crystal, symmetry, functional, result
SnRh2Y, I4/mmm, r2SCAN meta-GGA, "ε″ (interband, 3 eV) 15; ε″ (interband, 5 eV) 11"
Fe9Ti2Zr, R-3m, r2SCAN meta-GGA, Zr 4d contribution to N(EF) in states per eV per Zr atom 0.35; Ti 3d contribution to N(EF) in states per eV per Ti atom 0.41; Fe 3d contribution to N(EF) in states per eV per Fe atom 0.26
Sc2VFe3, P63/mmc, r2SCAN meta-GGA, "plasma frequency 2.95 eV; Fermi-surface rms average of vF 2.58 ×10⁵ m/s; bulk resistivity × electron mean free path 17.1 ×10⁻¹⁶ Ω m²; lowest plasma frequency ωp 2.56 eV; ωp,max 3.59 eV; product of resistivity and electron mean free path along the most favourable axis 11.9 ×10⁻¹⁶ Ω m²"
sodium metaantimonite, C2/c, r2SCAN meta-GGA, VB1–VB2 splitting 0.71 eV
VTiO4, Cm, r²SCAN+U, me* along b 0.95 mₑ; effective electron mass at 4° to the c direction 1.5 mₑ; effective electron mass at 4° to the a* axis 38 mₑ
PuIn2NaBr6, R3, r²SCAN+rVV10 shifted to the HSE06 gap, n⊥c (λ = 589 nm) 1.95; refractive index nc at 589 nm 1.92
Sc3Pd2, P4/mmm, r2SCAN meta-GGA, Bader volume averaged over Sc sites 14.4 Å^3; Bader volume averaged over Pd sites 26.0 Å^3
PaMnLiSe4, Imma, r²SCAN+rVV10, ΔE to next VB (same spin) 0.00 eV
Pt2Y4O, P21/m, r2SCAN meta-GGA, width of the hyperbolic region 0.00 eV; ⟨ε2^inter⟩ (800–2500 nm) 34
In2Zn3Te6, R3, r²SCAN+rVV10, shear modulus G 19.4 GPa; Young modulus 49.5 GPa; lateral contraction ratio ν 0.28; calculated density 5.71 g/cm^3; bulk modulus B 37.2 GPa; universal anisotropic index 0.35
C8H24AlGe2P, P-1, r²SCAN+rVV10, P 3p electron count per atom (filled states) 3.9; P 3p-band center vs. VBM (occupied states) -1.69 eV; H 1s electron count per atom (filled states) 0.6; H 1s-band center vs. VBM (occupied states) -4.67 eV
AgBaAs2, Cmcm, r²SCAN+rVV10, "plasma frequency 4.93 eV; Fermi-surface rms average of vF 8.58 ×10⁵ m/s; bulk resistivity × electron mean free path 18.8 ×10⁻¹⁶ Ω m²; lowest plasma frequency ωp 1.16 eV; ωp,max 6.77 eV; product of resistivity and electron mean free path along the most favourable axis 10.6 ×10⁻¹⁶ Ω m²"